DFT results

solute Ru at the Σ11 (332) [1-10] symmetric tilt boundary of a bcc Mo bicrystal, Mo-site substitution, solute areal density 4.3 nm⁻² / DFT (r2SCAN) / min. Ru-Mo interatomic distance, d_min 2.51 angstrom / Bader charge on the ruthenium solute -0.94 e / grain boundary expansion relative to the clean boundary, measured along the boundary normal -0.08 angstrom